Simulation summary

Formula; Symmetry; Case; Method; Remark; Result
C15 TiCo2; Fd-3m; Cd substituting for Ti, 1 in 8; r²SCAN; -; density of states within about 0.4 eV of the Fermi level 1.333 states/eV per atom
trigonal ordered ZrSb0.5As0.25P0.25; P-3m1; -; LDA; -; density of states within about 0.4 eV of the Fermi level 0.329 states/eV per atom
Y3Fe8Ni; R-3m; neutral Fe vacancy (7-fold site), 36-atom cell; PBEsol; -; "density of states within about 0.4 eV of the Fermi level 1.073 states/eV per atom; spin polarisation near the Fermi level -27.25 %; net spin moment of the cell 45.03 μB; largest spin moment on one atom 2.254 μB"
Ti6N; P-31m; -; LDA; -; density of states within about 0.4 eV of the Fermi level 1.008 states/eV per atom
PdHF6; C2/m; -; rVV10; -; density of states within about 0.4 eV of the Fermi level 0.708 states/eV per atom
tetragonal TiCrAl4Ga2; P4/mmm; -; PBEsol; -; "density of states within about 0.4 eV of the Fermi level 0.443 states/eV per atom; spin polarisation near the Fermi level 9.50 %; largest spin moment on one atom 1.540 μB"
cubic Cu7Al; Fm-3m; neutral aluminum monovacancy (V_Al), calculated in a cell of 32 atoms; r²SCAN; -; density of states within about 0.4 eV of the Fermi level 0.292 states/eV per atom
cubic Zr; Fm-3m; -; HSE03; -; density of states within about 0.4 eV of the Fermi level 1.282 states/eV per atom
Y10Ga3Sb3; P-62m; neutral Ga interstitial, 32-atom cell; r²SCAN; -; density of states within about 0.4 eV of the Fermi level 0.695 states/eV per atom
tetragonal MgAgZn2Se4; I-42m; neutral silver antisite on the magnesium site (Ag_Mg), calculated in a cell of 32 atoms; HSE06; -; density of states within about 0.4 eV of the Fermi level 0.436 states/eV per atom
LaCu4P3; P4/mmm; -; HSE06; -; density of states within about 0.4 eV of the Fermi level 0.278 states/eV per atom
kingstonite (Rh3S4); -; neutral rhodium monovacancy (V_Rh) (site 2 of 4), calculated in a cell of 42 atoms; HSE06; -; density of states within about 0.4 eV of the Fermi level 0.250 states/eV per atom
trigonal Mn6BGe2; P31m; neutral manganese antisite on the germanium site (Mn_Ge), calculated in a cell of 27 atoms; PBEsol; doubtful; "density of states within about 0.4 eV of the Fermi level 0.934 states/eV per atom; spin polarisation near the Fermi level 35.74 %; net spin moment of the cell 15.96 μB; largest spin moment on one atom 2.607 μB"
hexagonal Ti6CuTeSe; P-6; -; r2SCAN+SOC; -; "density of states within about 0.4 eV of the Fermi level 0.733 states/eV per atom; energy of mixing from Ti6CuTe2 and Ti6CuSe2 in the P-62m structure 6.540 meV/atom"
Ca5Hg3; Fmmm; -; r²SCAN; -; density of states within about 0.4 eV of the Fermi level 0.809 states/eV per atom
monoclinic Ti5Mo5Ge3Si3; Cm; neutral silicon monovacancy (V_Si) (next to 1 Ge, 5 Mo and 3 Ti), calculated in a cell of 32 atoms; HSE06; -; density of states within about 0.4 eV of the Fermi level 0.378 states/eV per atom
A15 V3Au; Pm-3n; Pt substituting for Au, 1 in 8; PBEsol; doubtful: the cells may be in different spin or electronic states, so their differences needn't come from the stated change; "density of states within about 0.4 eV of the Fermi level 1.363 states/eV per atom; net spin moment of the cell 3.322 μB"
monoclinic Ag2Al; P2/m; mercury on the silver site (Hg_Ag) (next to 10 Ag and 2 Al), 1/16 substitution; PBEsol; -; density of states within about 0.4 eV of the Fermi level 0.257 states/eV per atom
RhNiP; P31m; As substituting for P (3-fold site), 1 in 9; rVV10; -; density of states within about 0.4 eV of the Fermi level 0.467 states/eV per atom
tetragonal ordered Sr4As0.5P2.5; I-4; -; r2SCAN+rVV10; -; density of states within about 0.4 eV of the Fermi level 0.849 states/eV per atom
trigonal WH; P-3m1; molybdenum on the tungsten site (Mo_W), 1/18 substitution; HSE06; -; density of states within about 0.4 eV of the Fermi level 0.287 states/eV per atom
1T-HfTe2; -; arsenic on the tellurium site (As_Te), 1/18 substitution; r2SCAN+D3(BJ); -; density of states within about 0.4 eV of the Fermi level 0.182 states/eV per atom
CaMg5Ga2; Immm; Cd substituting for Ga, 1 in 6; PBEsol; -; density of states within about 0.4 eV of the Fermi level 0.346 states/eV per atom
triclinic Ca3Au8Si3; P-1; -; WC; -; density of states within about 0.4 eV of the Fermi level 0.357 states/eV per atom